At the one-shot HSE06 on r²SCAN+rVV10 orbitals and geometries level, a free-standing (101) slab of polar orthorhombic (Pca21) Hf₀.₅Zr₀.₅O₂ with 8 cation layers (3 NH₃ adsorbed for every 37 Å² of each face, alternately stacked Hf and Zr planes, polar direction parallel to c) (remark: not checked against measurements; includes the effect of the field from its faces' net charge; the bare film is only metastable; it may have no barrier to the lower form; only metastable) shows an average adsorption energy E_ads per NH₃ molecule, referenced to the clean slab (negative if favourable) of -0.882 eV.
According to LDA on r²SCAN+rVV10 geometries, a free-standing (101) slab of polar orthorhombic (Pca21) ZrO₂ with 6 cation layers (polar axis [001], positive face: F⁻ added, negative face: O → F, 1 each per 37 Å²) (remark: not checked against measurements; the bare film is only metastable) has a reaction energy per pair of surface charges added to the bare film, consuming HF and releasing H₂O (negative = favorable) of -3.534 eV.